First-principles data

At the r2SCAN meta-GGA level, Mo7Si3 in P42/mmc shows a volume per atom of 14.5 Å³ per atom.

According to r2SCAN+rVV10, a tetragonal Be4As2S(103) slab in I-4m2 has a surface energy of 0.81 J/m^2.

At the r2SCAN meta-GGA level, a tetragonal RbLiN2O6(112) slab in P-4m2 (remark: perhaps lowered by a distortion) shows a surface energy of 0.07 J/m^2.

At the r2SCAN meta-GGA level, orthorhombic Mg2GeS4 in Pnma shows a G of 32 GPa and an E-modulus of 81 GPa.

At the r2SCAN meta-GGA level, orthorhombic Au2Si3Bi in Cmcm shows a heat of formation of 0.07 eV/atom.

According to r2SCAN meta-GGA, tetragonal CoNbY in P4/nmm has a largest atomic magnetic moment of 1.49 μ_B, a magnetization of 0.00 T, an abs((N_↑ − N_↓)/(N_↑ + N_↓)) at EF of 0.00 % and an energy advantage of parallel spin alignment over the best alternative arrangement of -59 meV per magnetic atom.

At the r2SCAN meta-GGA level, hexagonal Cr2CAs in P6_3/mmc shows a heat of formation of -0.13 eV/atom.

According to r2SCAN meta-GGA, Nb3In in Pm-3n has a density ρ of 8.75 g/cm³, an E_compound − E_competing phases of 33 meV per atom, a cohesion energy of 5.48 eV/atom and a Fermi-level density of states of 1.62 per eV per atom.

At the r2SCAN meta-GGA level, trigonal Al2Au2FeLi in P-3m1 shows a density ρ of 9.40 g/cm³, an E_compound − E_competing phases of 117 meV per atom, a cohesion energy of 3.73 eV/atom and a Fermi-level density of states of 0.33 per eV per atom.

At the r2SCAN meta-GGA level, orthorhombic TaZrN3 in Ibca shows an E_compound − E_competing phases of -20 meV per atom.

At the r2SCAN+U+rVV10 level, triclinic Mg4Co8Si16O40CNF9 in P1 shows a G of 19 GPa and an E-modulus of 49 GPa.

According to HSE06 hybrid DFT, trigonal Zr6CO8Se2 in P-3m1 has a calculated bandgap energy of 1.34 eV.